First-principles data

Within SCAN+rVV10, a film, in (110) orientation, of Ga1 Pd1 Rh1 Zn1 (approximately 8 Å thick, with Al on the outermost Ga sites) is found to have an electron work function of 5.02 eV. The Ag_Mg defect in trirutile-type MgTa2O6 (1 of 4 replaced) was studied in r2SCAN meta-GGA, where its substitutional energy equals 6.97 eV. The Pt_Ag defect in Ag1 Ca2 I1 O6 in R3 (1 of 4 replaced) was studied in HSE06 hybrid DFT (remark: doubtful: it includes the strain energy of another functional's geometry), where its substitutional energy equals 2.27 eV. The Ru_Cr defect in Cr1 Ir3 in Pm-3m (1 of 8 replaced) was studied in r2SCAN meta-GGA, where its a-axis lattice constant equals 3.810 Å, its doped-site bond distance d_avg, averaged over the 12 nearest neighbours equals 2.693 Å and its ΔV_atom/V_atom equals 0.326 %.